Computed values

Crystal & Space group & Method & Mean atomic volume [Å³/atom] \\
\hline
monoclinic ordered Na$_{1.5}$Rb$_{0.5}$AgBi & No. 6 & BLYP & 33.3 \\